Calculations on a 2D form of PtSe2 with PBEsol yield an electron affinity of 4.37 eV. With PBE, we obtain for a sheet of ZrMoS4 (+2.4% biaxial strain in its plane) an electron affinity of 6.18 eV. Calculations on a 2D form of Ge3S4Se2 (fixed Sn3S4Se2 cell) with PBEsol (remark: doubtful) yield an electron affinity of 5.89 eV. With LDA, we obtain for a 2D form of ordered In0.75Ga0.25Se0.75S0.25 (-2.4% equibiaxial in-plane strain) (remark: doubtful) an electron affinity of 4.17 eV.